Calculated properties

Formula  Space group  Case  Functional  Remark  Work function [eV]
Rh3In  I4/mmm  (100) surface, 3.9 Å film  HSE06  -  4.61
NbV2Mo  P4/mmm  (110) facet, t_film = 4.3 Å  HSE06  -  4.55
V5Mo2  C2/m  (100) facet, t_film = 4.5 Å  r2SCAN+SOC  -  3.66
Hf4MoPd  P4/mmm  (110) surface, 7.0 Å film  HSE06  -  4.21
TiHg  -  (101) film, about 14 Å thick, with Ag for the outermost Hg  PBEsol  doubtful  4.31
V9W  P21/m  (010) facet, t_film = 4.2 Å  r2SCAN  -  4.72
Ba3Ga4Si2  C2/m  (110) facet, t_film = 16.2 Å  PBEsol  -  3.19
MnFe2CoNi2  P4mm  (110) facet, t_film = 6.9 Å  PBEsol  -  4.70
Ti2GaN  P63/mmc  (10-10) surface, 7.7 Å film  PBEsol  -  3.99
ZrNiGe  Pnma  (001) facet, t_film = 3.6 Å  HSE06  -  3.43
FePdP  P4/nmm  (100) facet, t_film = 9.0 Å  r2SCAN+rVV10  -  4.95
Y2Cu2GeSn  P3m1  (11-20) surface, 6.5 Å film  r2SCAN  -  4.15
Mg2Ge  P-62m  (10-10) facet, t_film = 6.2 Å  r2SCAN+SOC  -  3.96
Fe3As  P63/mmc  (0001) facet, t_film = 6.3 Å  PBEsol  -  4.72
SnNi2Se3  P-3m1  (0001) surface, 15.2 Å film  r2SCAN-L  -  4.58
LaAlGe2  Cmcm  (001) facet, t_film = 11.8 Å  HSE06  -  3.55
Zr2Pd2AlSb  I-42d  (110) facet, t_film = 11.0 Å  WC  -  3.90
TiPd3  I4/mmm  (100) facet, t_film = 7.7 Å  LDA  -  4.65
Cr2ZrS4  C2/m  (001) surface, 10.8 Å film  LDA  -  4.65
NbIr2Cu  I4/mmm  (100) surface, 5.9 Å film  HSE06  -  4.60
BaCaF2  R-3m  (10-10) facet, t_film = 7.5 Å  HSE06  -  2.37
LaSe2  Immm  (100) facet, t_film = 6.4 Å  LDA  -  4.42
TaMoSi  Ima2  (010) surface, 6.0 Å film  HSE06  -  3.96
Ca2LaAg2Ge2  -  (11-20) film, ~11 Å thick, indexed on the ordered crystal's axes, outermost Ag replaced by Cu  HSEsol  -  3.19
CuAu5Sn4  -  (110) film, ~12 Å thick, outermost Sn replaced by Ag  r2SCAN  -  4.45
TiVMoCo  P4mm  (110) facet, t_film = 4.3 Å  HSE06  -  4.33
Zr3SiN  Cmcm  (100) facet, t_film = 6.9 Å  HSE06  -  3.04
CoCuSn2  P-3m1  (10-10) facet, t_film = 6.9 Å  r2SCAN  -  4.38
AuSn2Sb  R-3m  (11-20) facet, t_film = 4.2 Å  LDA  -  4.61
Tb2B2C3  Cmmm  (100) facet, t_film = 5.0 Å  PBEsol  -  3.65
TaNbMnB4  Imm2  (010) surface, 4.8 Å film  PBEsol  -  4.86
Ti2PtNi2  P4/mbm  (100) surface, 10.1 Å film  r2SCAN  -  3.95